First-principles data

[PBEsol] Cd6S5Se (space group P1), As substituting for S (site 2 of 3), 1 in 15 (remark: doubtful): substitutional energy = 2.34 eV
[HSE06] Ba2YTaO6 (space group I4/m), (100) surface, 5.9 Å film: E_vac − E_CBM = 1.13 eV
[PBEsol] Co2 Fe3 (space group I4/mmm, #139): magnetization M = 2.26 μB per atom
[r²SCAN] Ba2 Bi1 O6 Ta1 (space group R-3, #148), platinum on the bismuth site (Pt_Bi), sublattice concentration 1/4: net spin magnetization integrated over the cell = 1 Bohr magnetons, maximum local spin moment = 0.711 Bohr magnetons